Simulation summary

Within PET-OMat-S (machine-learned potential), WPt4Ag3 [I4/mmm, #139] (remark: without LO-TO splitting) is found to have a highest phonon wavenumber at q = 0 (without LO–TO splitting) of 203 cm-1.

Within r2SCAN, Ag2Sb2MnS6 [C2/m, #12] is found to have a total magnetic moment per atom of 0.41 μB per atom.

CdPt2Al [P4/mmm, #123] (on the lattice of MgPt2Al) was studied in r2SCAN, where its bulk modulus B0 equals 225 GPa.

Within BEEF-vdW, In4SnSe4 [Pa-3, #205] is found to have a ΔEf of -0.47 eV per atom.